| Crystal | Symmetry | Case | Functional | Remark | Result |
|---|---|---|---|---|---|
| hafnon (HfSiO4) | - | neutral antisite Si on the Hf sublattice, relative to the pure elements, supercell of 36 atoms | r2SCAN | doubtful | formation enthalpy 7.81 eV |
| SrMn2F6 | P-31m | (10-11) surface, 7.0 Å film | r2SCAN | - | ionisation energy 4.83 eV |
| ordered CaAl3.5Ga0.5 | No. 21 | - | PET-MAD-S 1.6 (machine-learned potential) | doubtful: the cell and its end members may not have kept one structure | energy of mixing ΔE_mix (reference states: CaAl4 and CaGa4, both in space group I4/mmm) 9.585 meV per atom |
| At | No. 64 | sheet, 3 monolayers | r²SCAN+D3(BJ) | - | cleavage energy E_cl 0.24 J m-2 |
| α-cristobalite SiO2 | - | Nb dopant on a Si site, doped with 12.5% niobium | HSE06 | - | lattice constant a 5.167 Å; lattice parameter c 7.513 Å; ⟨d_NN⟩ (dopant site, 4-fold coordination) 1.899 Å; change in average atomic volume 10.31 % |
| CaMg6Y2 | No. 191 | - | PBEsol | - | density of states N(E) averaged over approximately E_F ± 0.2 eV 0.841 states/eV per atom; shear modulus (VRH average) 20.57 GPa; Young's modulus (Voigt–Reuss–Hill average) 51.72 GPa; elastic constant C11 82.99 GPa; elastic constant C12 20.31 GPa; elastic constant C13 16.50 GPa |
| Y5Ge6 | No. 65 | - | r2SCAN | - | density of states N(E) averaged over approximately E_F ± 0.4 eV 0.414 states/eV per atom |
| Y5CuTe4 | No. 87 | Ag dopant on a Cu site, substituted fraction x = 1/4 | PBEsol | - | density of states N(E) averaged over approximately E_F ± 0.4 eV 0.560 states/eV per atom |